According to harmonic transition-state theory on RPBE//rev-vdW-DF2, the reaction Ni(CH2CHCH2)2* + H* → Ni(CH2CHCH2)* + CH3CHCH2* on Ni-terminated δ-Ni2Si(100) (axes b < a < c) precovered with 7.6 H per nm² (in-plane cell area 1.05 nm²) (remark: the layer rearranges into a higher form than its reference, and a lower one may exist; may be too fast, as any rise to the separated fragments isn't counted) has a log10 of the forward rate constant in s⁻¹ at 200 °C, per site at unit coverages of 4.7, a log10 of the forward rate constant in s⁻¹ at 300 °C, per site at unit coverages of 6.1 and a log10 of the forward rate constant in s⁻¹ at 400 °C, per site at unit coverages of 7.0. According to r2SCAN+rVV10, the reaction O-AlMe(OiPr)* + H2O → O-Al(OH)(OiPr)* + CH4 (co-reactant's ligand exchange; following O-H* + AlMe2(OiPr) → O-AlMe(OiPr)* + CH4; the grafted Al is bonded to two O of the surface) on hydroxylated monoclinic ZrO2(-111), with 4.5 bridging OH per nm² (1.33 nm² cell) (remark: charges from the smooth valence density) has a net Bader charge of the reacting Al at the TS of 2.46 e, a net Bader charge of the reacting C at the TS of -0.56 e, a net Bader charge of the reacting O at the TS of -1.40 e and a net Bader charge of the reacting H at the TS of 0.50 e. At the RPBE on rescaled r2SCAN geometries level, decohesion at a (100) layer of iridium atoms substituting for molybdenum in molybdenum (No. 229) (Ir coverage 2.52 atoms nm⁻² or 1 per 4 primitive 1×1 cells, no net cell charge, cleavage through a 1.58 Å interlayer gap) (remark: not checked against measurements; may be of another magnetic state) shows a rigid ΔW_sep per Ir atom (doped minus pure crystal) of -1.44 eV, a σ_max of the rigid traction–separation curve (estimated at the r²SCAN peak position) of 34.4 GPa and a relative change in maximum cleavage stress with respect to the pristine crystal, estimated at the separation where the r²SCAN traction peaks of -7.4 %. At the DFT-HSE06 level, the point defect Pb_{Zn} in ordered Mg0.125Zn0.875Se (No. 216) (ordered alloy, Wyckoff position 4b, coordinated by 4 Se at an average distance of 2.47 Å) (remark: a further charge may be stable) shows an upper limit of the stable charge-state range of 2 e and a minimum stable charge state of 0.00 e. According to DFT-HSE06, H_i defect in amorphous In-Si-Zn oxide, cation ratio In:Si:Zn = 3:1:2 (sample #2, 145 atoms) (remark: a learned potential made the glass; the activation energy is too high, to judge by measurements on In-Ga-Zn oxides) has a migration energy for long-range transport measured from the global-minimum site, charge state +1 of 1.42 eV. According to HISS, the point defect N_{O} in ordered Hf0.5Zr0.5O2 (No. 7) (O site, CN = 2 Hf + 2 Zr, ⟨d⟩ = 2.19 Å, M = 1 μB (q = +4) and 0 μB (q = +3)) (remark: it has rearranged away from the named sites; one charge is never the lowest (negative U); the host also self-traps holes; such values missed their lab check) has a photon energy of vertical emission on hole capture at charge +3, if radiative of 0.12 eV and a vertical excitation energy from the VBM to the defect level, initial charge state +4 of 3.26 eV. At the r2SCAN+rVV10 level, zinc blende AlN with As on 4.17% of the anion sites (stress-free, Al48N46As2 cell) shows a unit-cell volume per cation site of 21.53 Å3. At the rev-vdW-DF2 on r2SCAN+rVV10 geometries level, the reaction Si-O + CH3OH → Si-OCH3 + H-O of one molecule with one Si-O bond in amorphous Si42C10O64 cell representing H-free SiOC with 9 at.% C (lowest identified by screening such bonds) (remark: barely checked against measurements; the glass is a bond-switching model; probably about 0.2 eV too low, to judge by coupled cluster on molecules) shows a barrier height ΔE‡ relative to the infinitely separated molecule and glass of -0.35 eV. According to r2SCAN+rVV10, the reaction Te-O + HF → Te-F + H-O of one molecule with one Te-O bond in amorphous phase of TeO2 (in the final state of the reaction at Te in 4-fold O coordination, cleaving a typical 1.99 Å bond to O that linked 2 Te at an angle of 126°) (remark: a learned potential made the glass; other bonds change too; the molecule splits at another bond first; the attacked bond doesn't fully break) has a distance between the attacked Te and the leaving O of 1.99 angstrom, a distance between the attacked Te and the F of the molecule of 2.13 angstrom, a separation between the incoming molecule's F and the transferred H of 2.15 angstrom and an O···H distance (leaving atom to transferred atom) of 0.99 angstrom. At the ωB97M-V/SMD//B3LYP-D4 level, the first TS in the Si-O bond-breaking reaction of HF2⁻(aq) with the SiO2 model cluster Si(OH)2F-OSiH3 (4 further explicit waters, etchant at 1 mol/L, associative path; at this point: Si-F forms) shows a Si(central)–O(leaving) Wiberg index of 0.71, a charge of the central Si in Knizia's intrinsic atomic orbital scheme of 1.96 e, an IAO atomic charge on the departing O atom of -1.02 e and a Wiberg index of the developing Si···F bond of 0.17. According to TASK on r2SCAN geometries, GaSb (F-43m) with Si replacing 1.56% of the Sb atoms (2.7×10²⁰ cm⁻³) (periodic dopant array, charge state q = 0, cell fixed to the undoped r2SCAN+rVV10 lattice, no SOC) (remark: not checked against measurements) has a calculated band gap Eg of the undoped host of 0.906 eV. At the DFT-PBEsol level, La-for-Ti substitution in the TiN(001)/a-HfO2/TiN(001) stack (excess O: 5.2 nm⁻²) (1.2 Å from the outermost atomic plane of the electrode at interface 1, coordinated by 5 N and 1 O, 8.6×10¹³ cm⁻²) (remark: one site in one model; includes a wider rearrangement of the stack; only its sign was checked against measurements) shows a Δφbn (positive if EWF rises) of 0.13 eV. According to DFT-PBEsol, indium- and yttrium-codoped wurtzite AlN, with 16.7% and 16.7% of cation sites occupied, respectively (0 GPa, one Al32In8Y8N48 quasirandom supercell, spatially uniform +P to −P switching through P6_3/mmc) (remark: the same calculation in r2SCAN+rVV10 missed its lab check; real films switch at far lower fields) has an intrinsic coercive field for forward switching, from the steepest slope of the energy path of 24.3 MV/cm and an Ec (intrinsic, max. path slope, backward) of 24.8 MV/cm. At the DD-r2SCAN level, Ca_{Hf}-N_{O} in monoclinic hafnium oxide (No. 14) (lowest-energy configuration for each charge state) (remark: the supercell may bias an open shell's anisotropy; not checked against measurements) shows a slope of defect formation energy vs. (001) biaxial tensile strain, charge state +2, Fermi level at VBM of -209 meV/% and a strain derivative of the defect formation energy under uniaxial tension along [100], charge state +2, Fermi level at the VBM of -45 meV/%. At the ωB97X-D3(BJ) level, the transition state of the gas-phase abstraction Ni(tmeda)Cl2 + Cl → Ni(CH3N(CH2)CH2CH2N(CH3)CH3)Cl2 + HCl (doublet path; tmeda: tetramethylethylenediamine) (remark: spin-contaminated) shows a magnitude of the imaginary wavenumber of 978 cm-1, a sum of Hirshfeld charges on the atoms of the first reactant of 0.14 e and a net unpaired spin population on the atoms from the first reactant of 0.66. At the rev-vdW-DF2 level, the loss of one Cl atom from adsorbed SiCl3F to the Co/Si-terminated CoSi2(110) surface, leaving SiCl2F* and Cl* (remark: not checked against measurements) shows a reaction energy for separately adsorbed reactants and products of -0.91 eV.